At the RPBE level, Sc diffusion in bulk hcp Ru (remark: the same calculation in r2SCAN missed its lab check) shows a ΔE_sub of Sc relative to the most stable Sc state there of 0.00 eV and an energy of substitutional Sc paired with an Ru-site vacancy, relative to the lowest-energy Sc state there of 2.31 eV.